Calculated properties

- α-cristobalite SiO2(101) with 4.9 single silanols per nm², band of the Si-O stretch of OH bonded to Si (mixed with the motion of the slab's own bonds; bend of OH bonded to Si; the higher in wavenumber of 2 such; 4 modes per cell) at the reacting site after the step O-H* + MoCl5 → O-MoCl4* + HCl, 1.6 nm² cell: DFT-PBEsol (remark: not checked against measurements; the product may have lower forms) surface-normal component of the infrared intensity per cell 490 km/mol